DFT results

Task: estimate the HSE06 on r2SCAN geometries result for a Zn atom (bonded to 4 O; 2.45 Å from the defect) at interstitial H (charge -1; as a hydroxyl; nearest metals Ga at 2.4 Å, Zn at 2.5 Å, Zn at 2.5 Å, In at 2.6 Å and In at 3.1 Å) in low-density amorphous InGaZnO₄ (5.24 g/cm³) (remark: such values missed their lab check; a learned potential made the glass; metals trap two of the electrons, and in HSE06 such forms are almost never as stable as charge +1; includes a lasting rearrangement of the glass).
Answer: ⁶⁷Zn C_Q 28.1 MHz

Q: What does HSE06 on r2SCAN geometries give for a Zn atom (bonded to 4 O; to 5 O without the defect; 3.08 Å from the defect) at interstitial H (charge -1; as a hydroxyl; nearest metals In at 2.5 Å, In at 2.6 Å, Zn at 2.6 Å, Zn at 2.8 Å and In at 2.9 Å) in a-InGaZnO (In:Ga:Zn = 1:1:2) (remark: such values missed their lab check; a learned potential made the glass; metals trap two of the electrons, and in HSE06 such forms are almost never as stable as charge +1)?
A: The ⁶⁷Zn C_Q is 14.0 MHz.

Q: What does r2SCAN give for a Zn atom (bonded to 5 O; to 4 O without the defect; 2.75 Å from the defect) at interstitial H (charge +1; as a hydroxyl; nearest metals Zn at 2.4 Å, Zn at 2.5 Å, In at 2.6 Å, Zn at 2.7 Å and Zn at 3.0 Å) in amorphous In-Ga-Zn oxide (In:Ga:Zn = 1:3:2) (remark: such values missed their lab check; a learned potential made the glass)?
A: The ⁶⁷Zn C_Q is 29.6 MHz and the electric-field-gradient (EFG) asymmetry η is 0.35.

Q: What does LAK on r2SCAN geometries give for a Zn atom (neighbours O at 1.90, 1.91 and 2.17 Å; H at 1.70 Å; nearest metal In at 3.11 Å; 1.7 Å from the defect) at an O vacancy holding two H (charge +2; as one H on metal and a hydroxyl; the missing O was bonded to 1 In, 2 Ga and 1 Zn; nearest metals Zn at 1.8 Å, In at 2.0 Å, Ga at 2.4 Å, Ga at 2.8 Å and Ga at 3.2 Å) in a-InGaZnO (In:Ga:Zn = 1:2:1) (remark: such values missed their lab check; a learned potential made the glass; includes a lasting rearrangement of the glass)?
A: The ⁶⁷Zn C_Q is -27.0 MHz and the electric-field-gradient (EFG) asymmetry η is 0.76.

Task: estimate the HSE06 on r2SCAN geometries result for a Zn atom (neighbours O at 1.97, 1.97, 2.00 and 2.04 Å; nearest metal Zn at 2.87 Å; 3.69 Å from the defect) at an O vacancy (charge +2; the missing O was bonded to 3 In and 1 Zn; nearest metals In at 2.0 Å, In at 2.2 Å, In at 2.6 Å, Zn at 2.8 Å and Zn at 2.9 Å) in indium zinc oxide (amorphous, 1 In per 3 Zn) (remark: such values missed their lab check; a learned potential made the glass; includes a lasting rearrangement of the glass).
Answer: ⁶⁷Zn C_Q 22.6 MHz and electric-field-gradient (EFG) asymmetry η 0.86